## Zn3S2Te (I-4m2, no. 119), under uniaxial strain of -1.5% in the [001] direction
Stillinger-Weber (force field) results
E(ε) − E(0): 0.981 meV/atom
uniaxial stress (tension positive): -0.915 GPa